At the DFT-r2SCAN level, CeMgRuRh (Pmmm) shows an electrons per atom (filled shells, Rh 4d) of 8.5 and a band centre from the Fermi level (filled shells, Rh 4d) of -2.34 eV. According to DFT-r2SCAN, Cr2CoIr (Pmm2) has an electrons per atom (filled shells, Cr 3d) of 5.0, a band centre from the Fermi level (filled shells, Cr 3d) of -2.07 eV, an electrons per atom (filled shells, Co 3d) of 7.8, a band centre from the Fermi level (filled shells, Co 3d) of -2.10 eV, an electrons per atom (filled shells, Ir 5d) of 8.0 and a band centre from the Fermi level (filled shells, Ir 5d) of -3.42 eV. According to r2SCAN+U+rVV10, indium vanadium bromide (In$_{2}$VBr$_{4}$) (No. 55) has an electrons per atom (filled shells, In 5s) of 1.9, a band centre from the valence band top (filled shells, In 5s) of -3.34 eV, an electrons per atom (filled shells, In 5p) of 0.9, an electrons per atom (filled shells, V 3d) of 3.7, a band centre from the valence band top (filled shells, V 3d) of -1.27 eV and an electrons per atom (filled shells, Br 4p) of 5.4. At the r2SCAN+rVV10 level, the Ca-Bi compound Ca$_{4}$Bi$_{3}$ (No. 220) shows an electrons per atom (filled shells, Bi 6s) of 1.8, a band centre from the Fermi level (filled shells, Bi 6s) of -9.97 eV, an electrons per atom (filled shells, Bi 6p) of 4.7 and a band centre from the Fermi level (filled shells, Bi 6p) of -1.35 eV. According to DFT-r2SCAN, calcium manganese silicide (CaMn$_{2}$Si$_{2}$) (No. 139) has an electrons per atom (filled shells, Mn 3d) of 5.7, a band centre from the Fermi level (filled shells, Mn 3d) of -3.09 eV, an electrons per atom (filled shells, Si 3p) of 3.6 and a band centre from the Fermi level (filled shells, Si 3p) of -3.06 eV. At the r2SCAN+rVV10 level, C3H9N9O2 (P21) shows an electrons per atom (filled shells, N 2p) of 3.3 and a band centre from the valence band top (filled shells, N 2p) of -4.79 eV. According to DFT-r2SCAN, lanthanum iridium germanide (La$_{4}$Ir$_{7}$Ge$_{6}$) (No. 229) has an electrons per atom (filled shells, La 5d) of 2.2, a band centre from the Fermi level (filled shells, La 5d) of -3.51 eV, an electrons per atom (filled shells, La 4f) of 0.3, a band centre from the Fermi level (filled shells, La 4f) of -2.34 eV, an electrons per atom (filled shells, Ir 5d) of 8.0 and a band centre from the Fermi level (filled shells, Ir 5d) of -2.88 eV. At the DFT-r2SCAN level, the U-Ni-Sn compound U$_{3}$Ni$_{3}$Sn$_{4}$ (No. 220) shows an electrons per atom (filled shells, Sn 5s) of 1.3, a band centre from the Fermi level (filled shells, Sn 5s) of -7.46 eV, an electrons per atom (filled shells, Sn 5p) of 2.6 and a band centre from the Fermi level (filled shells, Sn 5p) of -2.49 eV. At the DFT-r2SCAN level, the Sr-Hg-Sn compound Sr$_{4}$HgSn$_{2}$ (No. 166) shows an electrons per atom (filled shells, Hg 5d) of 10, a band centre from the valence band top (filled shells, Hg 5d) of -7.67 eV, an electrons per atom (filled shells, Sn 5s) of 1.7, a band centre from the valence band top (filled shells, Sn 5s) of -6.65 eV, an electrons per atom (filled shells, Sn 5p) of 4.4 and a band centre from the valence band top (filled shells, Sn 5p) of -1.12 eV. At the DFT-r2SCAN level, CaLa2Ni8Pt (R-3m) shows an electrons per atom (filled shells, Pt 5d) of 8.9 and a band centre from the Fermi level (filled shells, Pt 5d) of -3.92 eV. According to r2SCAN+rVV10, yttrium bismuth selenide (YBiSe$_{3}$) (No. 11) has an electrons per atom (filled shells, Y 4d) of 1.8, an electrons per atom (filled shells, Bi 6s) of 2.0, a band centre from the valence band top (filled shells, Bi 6s) of -10.10 eV, an electrons per atom (filled shells, Bi 6p) of 2.3, an electrons per atom (filled shells, Se 4p) of 4.6 and a band centre from the valence band top (filled shells, Se 4p) of -1.93 eV. According to DFT-r2SCAN, Mg$_{2}$(Se$_{2}$O$_{5}$)(SeO$_{3}$) (No. 2) has an electrons per atom (filled shells, Se 4p) of 2.1, a band centre from the valence band top (filled shells, Se 4p) of -4.89 eV, an electrons per atom (filled shells, O 2p) of 5.0 and a band centre from the valence band top (filled shells, O 2p) of -2.79 eV. According to r2SCAN+rVV10, SbSe$_{2}$ (No. 12) has an electrons per atom (filled shells, Sb 5s) of 1.9, a band centre from the valence band top (filled shells, Sb 5s) of -8.37 eV, an electrons per atom (filled shells, Sb 5p) of 2.5, an electrons per atom (filled shells, Se 4p) of 4.3 and a band centre from the valence band top (filled shells, Se 4p) of -2.74 eV. According to DFT-r2SCAN, ZrPdIn (P63/mmc) has an electrons per atom (filled shells, In 5p) of 2.3 and a band centre from the Fermi level (filled shells, In 5p) of -2.88 eV. At the DFT-r2SCAN level, palladium platinum germanide (PdPt$_{2}$Ge$_{4}$) (No. 12) shows an electrons per atom (filled shells, Pd 4d) of 9.2, a band centre from the Fermi level (filled shells, Pd 4d) of -4.03 eV, an electrons per atom (filled shells, Pt 5d) of 8.9, a band centre from the Fermi level (filled shells, Pt 5d) of -4.30 eV, an electrons per atom (filled shells, Ge 4s) of 1.5 and a band centre from the Fermi level (filled shells, Ge 4s) of -8.84 eV. According to DFT-r2SCAN, tantalum platinum germanide (Ta$_{4}$Pt$_{5}$Ge$_{5}$) (No. 82) has an electrons per atom (filled shells, Ta 5d) of 3.8, a band centre from the valence band top (filled shells, Ta 5d) of -2.68 eV, an electrons per atom (filled shells, Pt 5d) of 8.7, a band centre from the valence band top (filled shells, Pt 5d) of -4.32 eV, an electrons per atom (filled shells, Ge 4s) of 1.5 and a band centre from the valence band top (filled shells, Ge 4s) of -8.53 eV. According to r2SCAN+rVV10, Ag$_{2}$Bi$_{2}$Al$_{2}$S$_{3}$Cl$_{8}$ (No. 190) has an electrons per atom (filled shells, Ag 4d) of 9.8, a band centre from the valence band top (filled shells, Ag 4d) of -3.09 eV, an electrons per atom (filled shells, Bi 6s) of 1.9, a band centre from the valence band top (filled shells, Bi 6s) of -10.57 eV, an electrons per atom (filled shells, Bi 6p) of 2.1 and an electrons per atom (filled shells, Al 3p) of 1.5. According to r2SCAN+U, Cs2V4O9 (I-42d) has an electrons per atom (filled shells, Cs 5p) of 6.0, a band centre from the valence band top (filled shells, Cs 5p) of -7.99 eV, an electrons per atom (filled shells, V 3d) of 3.0, a band centre from the valence band top (filled shells, V 3d) of -3.42 eV, an electrons per atom (filled shells, O 2p) of 4.9 and a band centre from the valence band top (filled shells, O 2p) of -3.88 eV. According to r2SCAN+rVV10, Rb$_{2}$Ge$_{2}$S$_{5}$ (No. 15) has an electrons per atom (filled shells, Rb 4p) of 6.0, a band centre from the valence band top (filled shells, Rb 4p) of -9.83 eV, an electrons per atom (filled shells, Ge 4s) of 1.2, a band centre from the valence band top (filled shells, Ge 4s) of -9.98 eV, an electrons per atom (filled shells, Ge 4p) of 2.2 and an electrons per atom (filled shells, S 3p) of 4.7. At the DFT-r2SCAN level, the La-Mn-Pt compound La$_{2}$MnPt$_{9}$ (No. 123) shows an electrons per atom (filled shells, La 5d) of 2.4, a band centre from the Fermi level (filled shells, La 5d) of -3.50 eV, an electrons per atom (filled shells, La 4f) of 0.3, a band centre from the Fermi level (filled shells, La 4f) of -2.54 eV, an electrons per atom (filled shells, Mn 3d) of 5.4 and a band centre from the Fermi level (filled shells, Mn 3d) of -2.87 eV. At the r2SCAN+U level, actinium bismuth nickel oxide (Ac$_{2}$BiNiO$_{6}$) (No. 12) shows an electrons per atom (filled shells, Bi 6s) of 1.4, a band centre from the Fermi level (filled shells, Bi 6s) of -8.74 eV, an electrons per atom (filled shells, Bi 6p) of 1.2, a band centre from the Fermi level (filled shells, Bi 6p) of -5.13 eV, an electrons per atom (filled shells, Ni 3d) of 8.2 and a band centre from the Fermi level (filled shells, Ni 3d) of -3.36 eV. At the DFT-r2SCAN level, the Hf-Pd-Au compound HfPd$_{4}$Au$_{2}$ (No. 1) shows an electrons per atom (filled shells, Hf 5d) of 2.7, a band centre from the Fermi level (filled shells, Hf 5d) of -3.50 eV, an electrons per atom (filled shells, Pd 4d) of 9.3, a band centre from the Fermi level (filled shells, Pd 4d) of -2.87 eV, an electrons per atom (filled shells, Au 5d) of 9.6 and a band centre from the Fermi level (filled shells, Au 5d) of -4.72 eV. At the DFT-r2SCAN level, the Ta-V-Ni compound TaVNi$_{14}$ (No. 123) shows an electrons per atom (filled shells, Ta 5d) of 4.2, a band centre from the Fermi level (filled shells, Ta 5d) of -3.75 eV, an electrons per atom (filled shells, V 3d) of 3.9, a band centre from the Fermi level (filled shells, V 3d) of -2.73 eV, an electrons per atom (filled shells, Ni 3d) of 8.8 and a band centre from the Fermi level (filled shells, Ni 3d) of -2.27 eV. According to r2SCAN+rVV10, CsScP$_{2}$Se$_{4}$S$_{3}$ (No. 5) has an electrons per atom (filled shells, Cs 5p) of 6.0, a band centre from the valence band top (filled shells, Cs 5p) of -7.49 eV, an electrons per atom (filled shells, Sc 3d) of 1.6, a band centre from the valence band top (filled shells, Sc 3d) of -2.07 eV, an electrons per atom (filled shells, P 3p) of 2.9 and an electrons per atom (filled shells, Se 4p) of 4.5.